Crystal & Symmetry & System & Functional & Remark & Result \\
\hline
YMn₂Co₂ & No. 139 & +1% (110) biaxial strain, out-of-plane dimension fixed & PBEsol & doubtful & magnetic moment 0.00 μB per atom \\
C₁₆H₁₂N₂O₈PtS₄ & No. 2 & at 8 gigapascals & r2SCAN+D3(BJ) & doubtful & hole mass (harmonic mean over directions) 5.753 m_e \\
Zr₆FeGaSn & No. 174 & -2% biaxial strain parallel to (0001) & mBEEF & - & volume 19.9 Å³ per atom \\
CmO₂ & No. 225 & - & PBEsol & - & largest spin moment on one atom 6.041 μB \\